First-principles data

BaPu2F8 (P-1) was studied in DFT (r2SCAN), where its sizes of spin moments (with spin-orbit coupling, Pu) equals 4.27 μB. CoSb2O3Cl2 (P-1) was studied in r2SCAN+U+rVV10, where its net moment equals 0.0 μB/atom. Within DFT (r2SCAN), MnFeGe (Pnma) is found to have a resistivity times mean free path along worst axis of 15.9 ×10⁻¹⁶ Ω m² and a spin polarisation of current of 60 %. Within r2SCAN+rVV10, In₂FeTe₄ (I-42m) is found to have a Curie Weiss temperature of -110 K.